## amorphous In-Ga oxide (In:Ga = 1:5), metal with a share of the trapped electrons at an O vacancy (charge 0)
DFT-r2SCAN results
remark: such values missed their lab check; a learned potential made the glass; some sites include a lasting rearrangement of the glass
gallium-71 quadrupolar coupling magnitude C_Q averaged across 50 sites where the atom is gallium: 22.0 MHz
smallest absolute ⁷¹Ga NQCC (C_Q) across 50 sites where that atom is Ga: 9.2 MHz
max abs(C_Q) of ⁷¹Ga for 50 sites with Ga as that atom: 35.3 MHz
standard deviation (1σ) of the magnitude of the ⁷¹Ga quadrupolar coupling constant C_Q over 50 sites where that atom is Ga: 6.0 MHz
mean absolute value of the quadrupole coupling C_Q of ⁷¹Ga at the 40 sites bonded to 3 O atoms: 22.5 MHz
mean absolute value of the quadrupole coupling C_Q of ⁷¹Ga at the 10 sites bonded to 4 O atoms: 20.3 MHz

## amorphous Ga-Zn oxide (Ga:Zn = 5:1), nearest metal to an H on metal at an O vacancy holding one H (charge -1; with two electrons trapped on metals)
HSE06 on r2SCAN geometries results
remark: such values missed their lab check; a learned potential made the glass; some sites include a lasting rearrangement of the glass
gallium-71 quadrupolar coupling magnitude C_Q averaged across 21 sites where the atom is gallium: 21.8 MHz
smallest absolute ⁷¹Ga NQCC (C_Q) across 21 sites where that atom is Ga: 6.3 MHz
max abs(C_Q) of ⁷¹Ga for 21 sites with Ga as that atom: 37.9 MHz
standard deviation (1σ) of the magnitude of the ⁷¹Ga quadrupolar coupling constant C_Q over 21 sites where that atom is Ga: 8.0 MHz
mean absolute ⁷¹Ga quadrupolar coupling constant C_Q for the 12 GaO_3H_1 sites: 22.3 MHz
mean absolute ⁷¹Ga quadrupolar coupling constant C_Q for the 9 GaO_4H_1 sites: 21.0 MHz